DFT results

r²SCAN+rVV10 gives a rearranged form of bare C54-TiSi2(001), after adsorbing 23.0 F per nm² (1.57 nm² supercell) (remark: a rebuilt layer, which a real surface needn't reach; from a provisional projection; r2SCAN+rVV10's magnetism here may be an artefact) a back-bond strength as mean ICOHP before modification, Si–Si bonds that stay intact at surface Si bonding to 3 added F of -5.46 eV and a back-bond strength as mean ICOHP after modification, intact Si–Si bonds of surface Si bonded to 3 added F of -6.46 eV.